Computed values

formula & space group & system & method & remark & result \\
\hline
Cs$_2$K$_2$TeO$_5$ & P4$_2$/mnm & Co interstitial (Co$_{\mathrm{i}}$) & r2SCAN & with the framework broken & binding energy of one added Co atom -1.37 eV \\
VAl31Bi16Sb16 & C2 & - & r2SCAN+rVV10 & - & formation energy -0.08 eV/atom \\